Simulation summary

[r2SCAN] reduced-density amorphous InGaZnO4 (ρ = 5.53 g cm⁻³), Zn atom (bonded to 4 O; to 5 O without the defect; 3.63 Å from the defect) at an O vacancy holding one H (charge +1; as H on metal; the missing O was bonded to 2 In and 1 Ga; nearest metals In at 2.0 Å, In at 2.2 Å, Ga at 2.9 Å, Ga at 3.1 Å and Zn at 3.2 Å) (remark: not checked against measurements; a learned potential made the glass; without the cell's charged background, about 0.2 eV higher per unit of positive charge; with the core hole its sign may differ): Zn 1s binding energy shift without final-state effects, relative to the Zn average in the defect-free film = 0.21 eV, initial-state contribution to the Zn 1s binding energy shift, referenced to the same atom with no defect present = 0.27 eV